First-principles data

Calculations on wurtzite GaN containing 33.3 at.% lanthanum relative to total cations ((0001) monodomain film, in-plane biaxial strain -2%, a single quasi-random Ga32La16N48 configuration) with r²SCAN+rVV10 (remark: not checked against measurements) yield an elastic stiffness C11 of 193 GPa, an elastic stiffness C12 of 114 GPa, an elastic stiffness C13 of 100 GPa, an elastic stiffness C33 of 225 GPa and an elastic stiffness C44 of 34 GPa.
With DFT-r2SCAN, we obtain for chromium-doped Hf0.5Zr0.5O2 in the polar Pca2_1 phase, Cr on 6.25% of cation sites with compensating V_O on 1.56% of O sites (mechanically free, single Hf15Zr15Cr2O63 SQS, monodomain, long axis as 1, polarization as 3, sign of P taken from the fluorite reference) (remark: not checked against measurements) an elastic stiffness C11 of 333 GPa, an elastic stiffness C22 of 386 GPa, an elastic stiffness C33 of 370 GPa, an elastic stiffness C23 of 126 GPa, an elastic stiffness C13 of 97 GPa and an elastic stiffness C12 of 133 GPa.
Calculations on wurtzite Al0.75Sc0.25N with Zn on 4.17% of the cation sites and O on 4.17% of the anion sites (stress-free, one quasi-random Al34Sc12Zn2N46O2 cell, single domain) with DFT-r2SCAN (remark: not checked against measurements) yield an elastic stiffness C11 of 319 GPa, an elastic stiffness C12 of 141 GPa, an elastic stiffness C13 of 125 GPa, an elastic stiffness C33 of 249 GPa and an elastic stiffness C44 of 101 GPa.
Calculations on polar orthorhombic (Pca21) HfO2 with La on 6.25% of the cation sites and compensating vacancies on 1.56% of the O sites ((111) film at +1% biaxial strain, one quasi-random Hf30La2O63 cell, single domain, axis 1 the long one and 3 along the polarization as counted from fluorite) with DFT-PBEsol (remark: not checked against measurements) yield an elastic stiffness C11 of 319 GPa, an elastic stiffness C22 of 355 GPa, an elastic stiffness C33 of 356 GPa, an elastic stiffness C23 of 117 GPa, an elastic stiffness C13 of 96 GPa and an elastic stiffness C12 of 121 GPa.
Calculations on wurtzite-structure GaN containing 12.5 at.% lithium and 12.5 at.% tantalum relative to total cations (zero pressure, one Ga36Li6Ta6N48 SQS, single-domain state) with DFT (LDA) (remark: not checked against measurements; the gap is narrow, which makes responses unsure) yield an elastic stiffness C11 of 279 GPa, an elastic stiffness C12 of 131 GPa, an elastic stiffness C13 of 94 GPa, an elastic stiffness C33 of 231 GPa and an elastic stiffness C44 of 79 GPa.
With DFT (LDA), we obtain for cation-deficient wurtzite GaN with 4.17% of cation sites vacant to compensate Si on 12.5% of cation sites (zero pressure, one Ga40Si6N48 SQS, single-domain state) (remark: not checked against measurements) an elastic stiffness C11 of 350 GPa, an elastic stiffness C12 of 129 GPa, an elastic stiffness C13 of 94 GPa, an elastic stiffness C33 of 385 GPa and an elastic stiffness C44 of 94 GPa.
Calculations on wurtzite AlN with compensating vacancies on 2.08% of the cation sites and compensating vacancies on 2.08% of the N sites (stress-free, Al47N47 cell, single domain) with r²SCAN+rVV10 yield an elastic stiffness C11 of 371 GPa, an elastic stiffness C12 of 134 GPa, an elastic stiffness C13 of 102 GPa, an elastic stiffness C33 of 341 GPa and an elastic stiffness C44 of 112 GPa.
Calculations on wurtzite Al0.67Sc0.33N alloyed with Mg at 4.17% of the metal sites and O at 4.17% of the non-metal sites (zero pressure, one Al30Sc16Mg2N46O2 SQS, single-domain state) with DFT-r2SCAN (remark: not checked against measurements) yield an elastic stiffness C11 of 304 GPa, an elastic stiffness C12 of 148 GPa, an elastic stiffness C13 of 131 GPa, an elastic stiffness C33 of 190 GPa and an elastic stiffness C44 of 103 GPa.